Simulation summary

formula & case & theory & remark & result \\
\hline
silicon on the gallium site near the interface of a-Al$_{2}$O$_{3}$ on a-InGaZnO$_{4}$ & layer: amorphous InGaZnO$_{4}$, distance from interface 2: 0.3 Å, bonded atoms: 5 O & r²SCAN & one site in one model; shallow levels aren't counted & stable charge state at the VBM of amorphous InGaZnO$_{4}$ 3 e; stable charge state at the CBM of amorphous InGaZnO$_{4}$ 1 e \\
N replacing O near the amorphous SiO$_{2}$/amorphous InGaZnO$_{4}$ interface (structural model 2) & d$_{int}$ = 3.5 Å (in a-InGaZnO$_{4}$, from interface #1) & HSE & one site in one model; shallow levels aren't counted; the defect moves or rebonds away from this site; includes a wider rearrangement of the stack & stable charge state at the VBM of amorphous InGaZnO$_{4}$ 7 e \\